DFT results

crystal  system  method  remark  sum of the two in-plane components of the infrared intensity per cell [km/mol]
H/Si(001)-(2×1) (fully covered apart from the reacting sites)  band of the Ge-C stretch of CH3 bonded to Ge (mixed with the motion of the slab's own bonds; one mode per cell) at the reacting site after the step SiH3CH3(g) → SiH3* + CH3* (at the two atoms of one dimer (bare Ge and bare Ge)), supercell cross-section 2.4 nm²  GGA-PBEsol  not checked against measurements; the product may have lower forms; rough, from few k-points  5.4